Computed values

With r²SCAN+rVV10, we obtain for Ti2S3Te (P3m1) (at 2 GPa) a volume of 20.2 Å³/atom.
Calculations on monoclinic Hg$_{2}$Mn$_{2}$MgTe$_{5}$ (Cm) (spins ferromagnetic) with BEEF-vdW yield a computed band gap of 0.35 eV.
With BEEF-vdW, we obtain for tetragonal Ni$_{5}$Pd$_{3}$ (P4/mmm) a computed band gap of 0.00 eV.
Calculations on rhombohedral CoFe$_{3}$Ir$_{4}$Sr$_{8}$ (R3m) with PBEsol yield a density of states within about 0.4 eV of the Fermi level of 0.866 states/eV per atom, a spin polarisation near the Fermi level of -36.04 % and a largest spin moment on one atom of 2.220 μB.